First-principles data

Crystal & System & Method & d_min(C–Ru), adsorbate C to surface Ru [Å] & Longest carbon-carbon bond length in the adsorbate [Å] & C–H bond length in the adsorbate [Å] \\
\hline
CCHCHC adsorbed on Ru(0001) precovered with 9.8 O per nm² & 1.02 nm² cell & rev-vdW-DF2 & 1.99 & 1.44 & 1.09 \\